Crystal; Symmetry; System; Functional; Result
TiSiC₂; P6₃mc; biaxial ε∥ = +3%, (0001) plane; PET-MAD-S 1.6 (machine-learned potential); min. optical phonon freq. at Γ (imag. as negative) 129.4 cm^-1
Sn₂Ge₃Si₇; Cm; uniaxial strain ε = -1.5% along [001]; DFT-r2SCAN; "lattice parameter along the a axis 21.02 Å; b 3.968 Å; c-axis lattice parameter 6.496 Å; crystallographic density Dx 3.997 g cm⁻³; mean nearest-neighbor separation 2.411 Å; shortest bond length from Si to its first coordination sphere 2.356 Å"